DFT results

When Fe$_4$Mn$_2$CoPt in P4/mmm is calculated with r2SCAN meta-GGA, the volume per atom is 12.7 Å3/atom.